formula; symmetry; theory; result
Hf2ZrGe3Sb2Te; P4/nmm; r2SCAN+rVV10; "mean specific surface energy of the Wulff polyhedron 0.62 J/m²; Wulff area fraction of the main facet family 69 %; equilibrium morphology flatness 4.56; elongation ratio of the Wulff shape 1; degree of sphericity of the equilibrium crystal habit 0.65; formation energy E_f of 5 nm NPs -0.523 eV per atom"
PbS2; I4/mcm; r2SCAN+rVV10; "mass density 6.42 g cm⁻³; formation energy with respect to competing phases 27 meV per atom; cohesive energy per atom 3.51 eV per atom"